monoclinic HfO2 (P21/c), Nb on Hf's site next to a vacancy of O, charge -2, spin 1/2, on the O site with 4 Hf at a mean 2.20 Å, about C1 symmetry, nucleus: Hf with 6 O at 2.01 to 2.31 Å, 3.1 Å from the atom with the most spin / PBEsol on HSE06 geometries / atomic spin population (Voronoi partitioning) 0.000 electrons
4H-SiC, defect pair of a C-on-Si antisite defect and a F atom occupying a C lattice site, 4H polytype, charge 0, spin 1/2, on the hexagonal site of Si and the quasi-cubic site of C, about Cs symmetry, nucleus: F with 1 Si at 1.62 Å, part of the defect, 2.4 Å from the atom with the most spin / HSE06 / atomic spin population (Voronoi partitioning) 0.015 electrons / l = 0 projected spin population in the atom's PAW sphere 0.001 electrons / atomic p spin population ρp (PAW sphere) 0.005 electrons